| Crystal | Symmetry | Case | Method | Remark | Result |
|---|---|---|---|---|---|
| triclinic tungsten chromium nitride W$_{2}$CrN$_{3}$ | P1 | - | DFT (PBE) | - | a 2.868 angstrom; lattice parameter b 3.978 angstrom; c 5.656 angstrom; mass density 12.99 g/cm^3; mean nearest-neighbor separation 2.112 angstrom; average bond length from Cr to its 6 closest atoms 2.180 angstrom |
| alpha-SrSi$_{2}$ (001) | - | 8.1 Å thick film | DFT (PBEsol) | - | surface energy 1.0 J/m² |
| WSSe | - | neutral V$_{S}$ defect in a sheet, calculated in a cell of 36 atoms | DFT (PBEsol) | - | thickness between the outermost atoms 3.362 angstrom; average nearest-neighbor outward relaxation at the defect site -0.025 angstrom; displacement d$_{max}$ of the most displaced host atom 0.095 angstrom |
| orthorhombic GeS | Pnma | 2D sheet, 2L | rev-vdW-DF2 | - | mean nearest-neighbor separation 2.434 angstrom; thickness between the outermost atoms 7.907 angstrom; avg. interlayer spacing 5.294 angstrom |
| Pt3TeSSe4 | - | 2D sheet | rev-vdW-DF2 | - | mixing energy relative to isostructural Pt$_{3}$S$_{2}$Se$_{4}$ and Pt$_{3}$Te$_{2}$Se$_{4}$ sheets 13.30 meV atom⁻¹ |
| Al8As7Sb | C2 | Sn substituting for Al (site 2 of 4), 1 in 16 | optB88-vdW | - | theoretical max. energy gap near E$_{F}$ 1.164 eV; theoretical E$_{gap}$ (HOMO-LUMO) 0.000 eV |
| trigonal beryllium chloride BeCl$_{2}$ | P-3m1 | 2D sheet, 4L | PBE+D3(BJ) | - | electron affinity χ 1.7 eV |
| hexagonal tungsten nitride WN | P6$_{3}$/mmc | neutral N$_{i}$ defect, N-rich limit, 32-atom supercell | r2SCAN meta-GGA | doubtful: it includes the strain energy of another functional's geometry | formation enthalpy 5.6 eV |
| rhombohedral Pd-Ni compound PdNi (10-10) | R-3m | 6.1 Å thick film | DFT (PBEsol) | - | mean nearest-neighbor separation 2.461 angstrom; film thickness measured between the outermost atomic centers 4.968 angstrom; minimum interatomic distance 2.365 angstrom |
| trigonal MgZn$_{2}$S$_{2}$Se | P3m1 | neutral V$_{S}$ defect (next to 4 Zn), 24-site supercell, all Δμ = 0 relative to the elemental phases | DFT (PBEsol) | - | formation enthalpy 3.7 eV |
| LaTeF | P4/nmm | (100) surface, 10.6 Å film | r2SCAN+rVV10 | - | electron affinity χ 2.9 eV |
| rhombohedral platinum telluride PtTe | R-3m | neutral V$_{Pt}$ defect, Pt-rich limit, 28-atom supercell | PET-OMat-S (machine-learned potential) | - | formation enthalpy 2.0 eV |